Calculated properties

TASK predicts that O interstitial defect in the vicinity of the orthorhombic Hf$_{0.5}$Zr$_{0.5}$O$_{2}$(100)/a-Al$_{2}$O$_{3}$ interface (0.6 Å into the orthorhombic Hf0.5Zr0.5O2 from interface 1, bonded to 1 Al + 1 Hf + 1 O + 1 Zr at charge +2, bonded to 1 Al + 1 Hf + 1 Zr at charge -2) (remark: one site in one model; shallow levels aren't counted; the defect moves or rebonds away from this site) has a stable charge with the Fermi level at the VBM of orthorhombic Hf0.5Zr0.5O2 of 2 e and a stable charge with the Fermi level at the CBM of orthorhombic Hf0.5Zr0.5O2 of -2 e.